Calculated properties

At the r2SCAN meta-GGA level, tetragonal Cd2Mg2Sr (I4/mmm) shows a lowest optical phonon at the zone centre (negative if imaginary) of 72.00 cm⁻¹.
According to PET-OMat-S (machine-learned potential), trigonal Sn6Cu3Ag2Ni (P3m1) has a lowest optical phonon at the zone centre (negative if imaginary) of 37.40 cm⁻¹.
At the rVV10 level, triclinic CH7F5N6O2S (P-1) (pressurized to 1 GPa) shows a lowest optical phonon at the zone centre (negative if imaginary) of 46.99 cm⁻¹.
At the DFT (PBEsol) level, B2 GaRu (+0.75% isotropic strain within the (001) plane) shows a lowest optical phonon at the zone centre (negative if imaginary) of 217.2 cm⁻¹.
At the SevenNet-l3i5 (machine-learned potential) level, monoclinic AuIr3Hf4 (Pm) shows a lowest optical phonon at the zone centre (negative if imaginary) of 40.26 cm⁻¹.
At the PET-MAD-S 1.6 (machine-learned potential) level, trigonal Cd3Au4Sc2 (P-3m1) shows a lowest optical phonon at the zone centre (negative if imaginary) of 33.98 cm⁻¹.
According to SevenNet-0 (machine-learned potential), trigonal Pt7Ir2 (P-31m) has a lowest optical phonon at the zone centre (negative if imaginary) of 42.93 cm⁻¹.
At the SevenNet-0+D3(BJ) (machine-learned potential) level, trigonal ZrHf2S4Se2 (P-3m1) shows a lowest optical phonon at the zone centre (negative if imaginary) of 21.83 cm⁻¹.
At the MACE-MPA-0 (machine-learned potential) level, Hf4ZrVN4 (Cm) shows a lowest optical phonon at the zone centre (negative if imaginary) of 84.49 cm⁻¹.
According to MACE-MPA-0 (machine-learned potential), cubic Cu3CoTa4Nb4Ti4 (P-43m) has a lowest optical phonon at the zone centre (negative if imaginary) of 66.79 cm⁻¹.
At the DFT (PBEsol) level, Ta3Ag2 (I4/mmm) shows a lowest optical phonon at the zone centre (negative if imaginary) of 101.1 cm⁻¹.
According to HSE06 hybrid DFT, cubic CoCa8 (Fm-3m) has a lowest optical phonon at the zone centre (negative if imaginary) of 63.41 cm⁻¹.